DFT results

With DFT-HSE06, we obtain for Sr2ScAlS5 (space group Cmc21) a calculated bandgap of 3.0 eV. With r²SCAN shifted to the HSE06 gap, we obtain for AgNbMoO6 (silver niobium molybdenum oxide) (space group P-31c) a calculated onset energy in excess of the band gap E_g of 0.24 eV, an optical absorption edge at 10 μm⁻¹ (direct transitions only) of 2.59 eV, an α_direct at λ = 589 nm of 0.00 per μm and a limiting efficiency of a 0.5-micrometre-thick solar cell based on the direct absorption spectrum of 15.5 %.